Formula & Case & Method & Remark & Result \\
\hline
Br-covered Si(001)-2×1 & neutral N atom on Si's site, 2.36 nm² cell & r2SCAN+rVV10 & this method missed its lab check; includes a rearrangement of the surface; the dopant has lost some of that site's bonds & segregation energy from the ninth atomic layer to the second atomic layer (negative if favourable) -0.77 eV \\
bare Si(001)-(2×1) surface, biaxial strain −1.5% & neutral Ga atom on Si's site, 2.29 nm² surface cell & r2SCAN+rVV10 & this method missed its lab check; includes a rearrangement of the surface; may include the trapping of the dopant's carrier & segregation energy from the ninth atomic layer to the second atomic layer (negative if favourable) -0.56 eV \\
clean C(001)-2×1 (diamond) & neutral Si atom on C's site, 1.01 nm² surface cell & RPBE//r2SCAN+rVV10 & r2SCAN+rVV10 missed its lab check; its electronic state is in doubt & segregation energy from the ninth atomic layer to the second atomic layer (negative if favourable) -2.40 eV; segregation energy from the ninth atomic layer to the third atomic layer (between the dimer rows) (negative if favourable) -1.99 eV; segregation energy from the ninth atomic layer to the fourth atomic layer (between the dimer rows) (negative if favourable) -1.45 eV; segregation energy from the ninth atomic layer to the sixth atomic layer (negative if favourable) -0.07 eV \\
H-covered Ge(001)-2×1 & neutral Bi atom on Ge's site, 1.28 nm² cell & r2SCAN+rVV10 & this method missed its lab check; a structure isn't fully relaxed & segregation energy from the ninth atomic layer to the second atomic layer (negative if favourable) -0.28 eV \\